Simulation summary

| crystal | space group | system | functional | remark | surface energy per unit area [J m-2] |
|---|---|---|---|---|---|
| MoZnN$_{2}$ | P6$_{3}$mc, #186 | (10$\bar{1}$5) surface | r²SCAN | - | 2.19 |
| Li$_{2}$H$_{3}$IO$_{6}$ | P6$_{3}$, #173 | (21$\bar{3}$0) surface | r2SCAN+rVV10 | perhaps lowered by a distortion | 0.63 |
| Al$_{23}$LuB$_{48}$ | R$\bar{3}$m, #166 | (01$\bar{1}$2) surface | PBEsol | - | 1.85 |
| Nb$_{2}$SrSe$_{4}$ | Cmm2, #35 | (010) surface | r2SCAN+rVV10 | may be polar | 1.12 |
| TiF$_{4}$ | I4$_{1}$/a, #88 | (101) surface | r2SCAN+U+rVV10 | - | 0.26 |
| In3SbS2 | Pmn21 | (101) surface | r2SCAN+rVV10 | - | 0.44 |
| Ca$_{2}$Ba$_{3}$Ge$_{3}$ | Cmcm, #63 | (010) surface | r²SCAN | - | 0.49 |
| B$_{4}$O$_{3}$N$_{2}$ | P31m, #157 | (2$\bar{1}$$\bar{1}$1) surface | r²SCAN | may be polar | 1.65 |
| Mg$_{2}$K$_{4}$OSe$_{3}$ | Cm, #8 | (010) surface | r²SCAN | - | 0.63 |
| Ga$_{4}$PtKGe$_{2}$ | Pmm2, #25 | (001) surface | r2SCAN+rVV10 | - | 0.76 |
| Sn$_{3}$Mn$_{4}$ | Pnma, #62 | (103) surface | r²SCAN | - | 1.00 |
| Ga$_{17}$O$_{21}$N$_{3}$ | Cm, #8 | (101) surface | r2SCAN+rVV10 | may be polar | 1.59 |
| Bi$_{3}$SBr$_{7}$ | P3m1, #156 | (11$\bar{2}$0) surface | r2SCAN+D4 | - | 0.33 |
| NaSrAs | P-62m | (10-11) surface | r²SCAN | may be polar | 0.68 |
| Ru$_{3}$La$_{2}$Ge$_{5}$ | Ibam, #72 | (010) surface | r²SCAN | - | 1.12 |
| Rh2SiSb | P21/m | (101) surface | PBEsol | - | 1.56 |
| V$_{7}$TiGd$_{7}$SiO$_{32}$ | Fmm2, #42 | (120) surface | r²SCAN | - | 0.87 |
| Hf2GeSeS4 | P3m1 | (10-16) surface | r²SCAN | may be polar | 0.47 |
| Hf6Ta3Sn4C6 | P-3m1 | (0001) surface | r²SCAN | - | 0.49 |
| LiBC | I4$_{1}$md, #109 | (100) surface | r²SCAN | - | 1.10 |
| BiNaTe$_{2}$ | Fd$\bar{3}$m, #227 | (110) surface | r2SCAN+rVV10 | - | 0.48 |
| BiTe | R$\bar{3}$m, #166 | (0001) surface | r²SCAN | - | 0.04 |
| K2PbSnBr2Cl4 | P1 | (-112) surface | r2SCAN+rVV10 | - | 0.24 |
| CuMg$_{2}$ | Fddd, #70 | (100) surface | r²SCAN | - | 1.04 |
| AlNiSc | Cmcm, #63 | (112) surface, spin-unpolarized | r²SCAN | - | 1.72 |
| TaTi$_{2}$InZn$_{2}$O$_{10}$ | Pbcm, #57 | (120) surface | r²SCAN | - | 0.91 |
| GaInCuAgS$_{4}$ | I$\bar{4}$, #82 | (102) surface | r2SCAN+rVV10 | - | 0.68 |
| Cd$_{5}$OS$_{4}$ | I$\bar{4}$m2, #119 | (118) surface | r²SCAN | - | 0.60 |
| Cu2Ga4O7 | C2/m | (100) surface | r2SCAN+U+rVV10 | - | 0.87 |
| TlIn$_{11}$Hf$_{2}$B$_{14}$O$_{42}$ | R$\bar{3}$, #148 | (0001) surface | r²SCAN | - | 1.01 |
| K2Ba6Ge4Te5 | C2 | (101) surface | r2SCAN+rVV10 | - | 0.47 |
| Ni$_{2}$Mg$_{3}$ | P$\bar{3}$m1, #164 | (0001) surface, spin-unpolarized | r²SCAN | - | 0.86 |